DFT results

Calculations on CaAu₂AlSi (No. 119) with r2SCAN meta-GGA yield a mean Bader charge (Ca) of 1.46 e, a mean Bader charge (Au) of -1.85 e, a mean Bader charge (Al) of 1.86 e and a mean Bader charge (Si) of 0.37 e.
Calculations on VSeI (No. 119) with r²SCAN+rVV10 yield a mean Bader charge (V) of 1.34 e, a mean Bader charge (Se) of -0.84 e and a mean Bader charge (I) of -0.50 e.
Calculations on Sc₄Mg₃Fe (No. 123) with r2SCAN meta-GGA yield a mean Bader charge (Sc) of 0.98 e, a mean Bader charge (Mg) of -0.51 e and a mean Bader charge (Fe) of -2.42 e.
Calculations on CuFeAlO₄ (No. 4) with r²SCAN+U yield a mean Bader charge (Cu) of 1.24 e, a mean Bader charge (Fe) of 1.84 e, a mean Bader charge (Al) of 2.59 e and a mean Bader charge (O) of -1.42 e.
Calculations on Li₂MnF₅ (No. 15) with r²SCAN+U yield a mean Bader charge (Li) of 0.92 e, a mean Bader charge (Mn) of 2.04 e and a mean Bader charge (F) of -0.78 e.
Calculations on Zr₆CN₂ (No. 162) with r2SCAN meta-GGA yield a mean Bader charge (Zr) of 1.02 e, a mean Bader charge (C) of -2.23 e and a mean Bader charge (N) of -1.94 e.
With r2SCAN meta-GGA, we obtain for RbLaMo₂O₈ (No. 126) a mean Bader charge (Rb) of 0.89 e, a mean Bader charge (La) of 2.31 e, a mean Bader charge (Mo) of 2.72 e and a mean Bader charge (O) of -1.08 e.
Calculations on Ca₂Cu₅Zn₅ (No. 47) with r2SCAN meta-GGA yield a mean Bader charge (Ca) of 1.38 e, a mean Bader charge (Cu) of -0.39 e and a mean Bader charge (Zn) of -0.16 e.
Calculations on Cs₂UB₂O₇ (No. 15) with r2SCAN meta-GGA yield a mean Bader charge (Cs) of 0.90 e, a mean Bader charge (U) of 3.07 e, a mean Bader charge (B) of 2.41 e and a mean Bader charge (O) of -1.38 e.
With r2SCAN meta-GGA, we obtain for Zr5PtSb3 (P63/mcm) a mean Bader charge (Zr) of 1.25 e, a mean Bader charge (Pt) of -1.60 e and a mean Bader charge (Sb) of -1.55 e.
With r2SCAN meta-GGA, we obtain for BiOTeSe₂ (No. 129) a mean Bader charge (Bi) of 1.77 e, a mean Bader charge (O) of -1.23 e, a mean Bader charge (Te) of 0.60 e and a mean Bader charge (Se) of -0.57 e.
With r2SCAN meta-GGA, we obtain for Rh₅IrZn₆ (No. 65) a mean Bader charge (Rh) of -0.45 e, a mean Bader charge (Ir) of -0.74 e and a mean Bader charge (Zn) of 0.49 e.
Calculations on MnCr₂Se₆ (No. 12) with r²SCAN+rVV10 yield a mean Bader charge (Mn) of 1.12 e, a mean Bader charge (Cr) of 1.20 e and a mean Bader charge (Se) of -0.59 e.
Calculations on CsRb₄CuO₂Se (No. 123) with r²SCAN+rVV10 yield a mean Bader charge (Cs) of 0.76 e, a mean Bader charge (Rb) of 0.78 e, a mean Bader charge (Cu) of 0.30 e, a mean Bader charge (O) of -1.33 e and a mean Bader charge (Se) of -1.50 e.
With r²SCAN+rVV10, we obtain for Ba3Bi2Se6 (C2/m) a mean Bader charge (Ba) of 1.44 e, a mean Bader charge (Bi) of 1.15 e and a mean Bader charge (Se) of -1.10 e.
Calculations on Cs2CuMnI6 (I4/mmm) with r²SCAN+U+rVV10 yield a mean Bader charge (Cs) of 0.83 e, a mean Bader charge (Cu) of 0.58 e, a mean Bader charge (Mn) of 1.18 e and a mean Bader charge (I) of -0.57 e.